(110) AcOH surface [F$\bar{4}$3m, No. 216], 6.2 Å film
functional: HSE
calculated band gap E$_{g}$: 3.86 eV

MgCd$_{4}$HgTe$_{6}$ [Cm, No. 8], chlorine substituting for tellurium (site 1 of 6), 1 in 18
functional: GGA-PBEsol
ΔE$_{sub}$: 0.22 eV

Zr$_{2}$CuS$_{4}$ [I4$_{1}$/amd, No. 141], neutral vacant sulfur site, 28-atom cell
functional: GGA-PBEsol
density of states within about 0.4 eV of the Fermi energy: 0.439 states/eV per atom

Al$_{2}$Si$_{2}$P$_{3}$Br$_{3}$ [P31m, No. 157], sheet, 2 layers
functional: HSE06+D3
calculated minimum direct band gap: 3.103 eV

TiRh$_{2}$Si [I4/mmm, No. 139], neutral vacant silicon site, 32-atom cell, from the pure elements
functional: PET-MAD-S 1.6 (machine-learned potential)
defect formation energy: 1.93 eV

(110) La$_{2}$ScZn surface [P4mm, No. 99], 10.0 Å film
functional: DFT-LDA
density of states within about 0.2 eV of the Fermi energy: 1.374 states/eV per atom

WIrRh, (010) film, about 9 Å thick (on the ordered crystal's own axes), with Ni for the outermost Ir
functional: GGA-PBEsol
mean nearest-neighbour distance: 2.562 angstrom
geometric thickness (center to center of the outermost atoms): 6.445 angstrom
minimum distance d$_{min}$ from a substitution site to any atom in the rest of the slab: 2.550 angstrom

La$_{2}$ScPt$_{3}$Si$_{4}$ [P$\bar{4}$m2, No. 115], neutral platinum on the silicon site (site 2 of 3), 30-atom cell
functional: HSE
density of states within about 0.4 eV of the Fermi energy: 0.380 states/eV per atom

LaPtAuAl$_{2}$ [P4/nmm, No. 129]
functional: r²SCAN
length of lattice vector a: 4.407 angstrom
unit-cell parameter c: 10.40 angstrom
density ρ: 9.616 g/cm³
mean nearest-neighbour distance: 2.698 angstrom
minimum atomic pair distance r$_{min}$: 2.480 angstrom

MnRuCoSn [F-43m], neutral Co-on-Ru antisite, 32-atom cell
functional: GGA-PBEsol
average displacement of first-nearest-neighbor atoms away from the defect site: -0.048 angstrom
maximum atomic displacement in the host lattice: 0.066 angstrom

(001) CoPd$_{2}$ surface [C2/m, No. 12], 17.8 Å film
functional: MEAM (force field)
surface energy σ: 1.67 J/m²

(001) FePt$_{2}$ surface [I4/mmm, No. 139], 5.7 Å film
functional: LDA+SOC
remark: doubtful: it includes the strain energy of another functional's geometry
surface energy σ: 2.06 J/m²

MgYRh$_{2}$Si$_{2}$ [C2/m, No. 12]
functional: r²SCAN
density of states within about 0.4 eV of the Fermi energy: 0.413 states/eV per atom

Hf$_{4}$Ti$_{2}$Al$_{3}$C$_{3}$ [C2/c, No. 15], boron substituting for carbon (site 2 of 2), 1 in 6
functional: r²SCAN
length of lattice vector a: 9.648 angstrom
lattice constant b: 5.571 angstrom
unit-cell parameter c: 14.46 angstrom
avg. dopant–NN distance (6 neighbors): 2.260 angstrom
lattice volume change on a per-atom basis: 1.209 %

(010) Fe$_{2}$HfSi$_{2}$ surface [Pbcm, No. 57], 3.5 Å film
functional: vdW-DF-C09
density of states within about 0.2 eV of the Fermi energy: 0.742 states/eV per atom
spin polarisation near the Fermi level: -21.70 %
largest single-site spin moment (m$_{max}$): 1.360 μB

(110) TaFeRhZn surface [F$\bar{4}$3m, No. 216], 8.5 Å film
functional: PBEsol+DMFT
maximum dynamically screened moment of a d shell in the paramagnetic state: 1.383 μB
maximum equal-time d-shell moment: 2.144 μB
quasiparticle mass renormalisation: 2.008

(100) Pd$_{2}$Zn$_{3}$Al$_{2}$ surface [C2/m, No. 12], 8.7 Å film
functional: PET-OMat-S (machine-learned potential)
surface energy σ: 1.21 J/m²

stannite copper zinc tin selenide, tungsten substituting for copper, 1 in 8
functional: PET-OMat-S+D3(BJ) (machine-learned potential)
ΔE$_{sub}$: 3.07 eV

(010) AuAg$_{3}$ surface [C2/m, No. 12], 4.3 Å film
functional: DFT-LDA
density of states within about 0.2 eV of the Fermi energy: 0.283 states/eV per atom

Mn$_{2}$AlO$_{6}$, (10-10) film, about 8 Å thick (on the ordered crystal's own axes)
functional: GGA-PBEsol
density of states within about 0.2 eV of the Fermi energy: 0.325 states/eV per atom
spin polarisation near the Fermi level: 94.99 %
largest single-site spin moment (m$_{max}$): 2.337 μB

TaNb$_{2}$WS$_{8}$ [Pmm2, No. 25], arsenic substituting for sulfur (next to 1 Nb and 2 Ta), 1 in 16
functional: HSE
remark: doubtful: it includes the strain energy of another functional's geometry
ΔE$_{sub}$: 2.30 eV

(11$\bar{2}$0) LiRuO$_{3}$ surface [R$\bar{3}$c, No. 167], 7.6 Å film
functional: GGA-PBEsol
density of states within about 0.2 eV of the Fermi energy: 0.514 states/eV per atom

(100) V$_{4}$Fe$_{4}$Ir$_{5}$ surface [I4/m, No. 87], 14.1 Å film
functional: GGA-PBEsol
remark: doubtful
total magnetic moment per atom: 0.21 Bohr magnetons per atom

(001) Ta$_{2}$Mn surface [I4/mmm, No. 139], 19.3 Å film
functional: r²SCAN
workfunction: 4.38 eV